Simulation summary

LDA run on Sn2Pt3S2Se8 (space group P-3m1) finished: D(E) averaged from about 0.4 eV below to about 0.4 eV above EF = 0.221 states/eV per atom
LDA run on Pd2CuSn intermetallic (space group P3m1), at 8 GPa finished: D(E) averaged from about 0.4 eV below to about 0.4 eV above EF = 0.491 states/eV per atom
LDA run on HfTa2C3 (hafnium tantalum carbide) (space group C2/m) finished: D(E) averaged from about 0.4 eV below to about 0.4 eV above EF = 0.285 states/eV per atom
PBEsol run on Cr2MoO9 (chromium molybdenum oxide) (space group Cmmm) finished: D(E) averaged from about 0.4 eV below to about 0.4 eV above EF = 0.336 states/eV per atom, degree of spin polarisation around EF = -6.79 %, largest atomic spin magnetic moment = 0.050 Bohr magnetons